{"formula": "orthorhombic BaZr2Si2O", "sg": "Pmmn", "xc": "DFT-r2SCAN", "density [g/cm³]": 5.78, "energy above competing phases [meV/atom]": 138, "cohesive energy [eV/atom]": 5.75, "states at Fermi level [per eV per atom]": 0.55}